Calculated properties

HISS gives Zn7CuO8 (P4/mmm, tetragonal) (remark: doubtful) a calculated band gap of 2.39 eV. mBEEF predicts that ScY6GaN8 (P3m1, trigonal) has a calculated band gap of 1.49 eV. r2SCAN+D3(BJ) predicts that TiNbMo2S8 (P-6m2) has a calculated band gap of 0.00 eV. LDA predicts that Cu2CdSiS2Se2 (C2, monoclinic) has a calculated band gap of 0.55 eV.